* K2NiF4-type Cs2CdCl4 (I4/mmm): r²SCAN+rVV10 mean phonon frequency (Cs) 55 cm-1, mean phonon frequency (Cd) 108 cm-1, mean phonon frequency (Cl) 136 cm-1
* CaBi₆O₂₀P₄ (No. 2): r²SCAN mean phonon frequency (Ca) 182 cm-1, mean phonon frequency (Bi) 102 cm-1, mean phonon frequency (P) 629 cm-1, mean phonon frequency (O) 461 cm-1